First-principles data

crystal, case, functional, restoring force on the hydrogen atom at t = 1.77 fs [eV/Å], restoring force on the hydrogen atom at t = 4.14 fs [eV/Å], restoring force on the hydrogen atom at t = 8.88 fs [eV/Å], restoring force on the hydrogen atom at t = 15.84 fs [eV/Å], restoring force on the hydrogen atom at t = 24.07 fs [eV/Å], restoring force on the hydrogen atom at t = 31.26 fs [eV/Å]
β-phase Si3N4(0001) functionalized with 6.0 OH nm⁻² and 6.0 NH nm⁻², "recoil ejection of H from the surface, 5.403 eV primary knock-on atom H, 0.69 Å deeper than the outermost atom, 1 H–N bond to the slab, directed along the normal toward vacuum, 1.50 nm² cell, 0 K, one simulation", r2SCAN molecular dynamics, 4.75, 4.06, 0.75, -0.08, -0.01, 0.01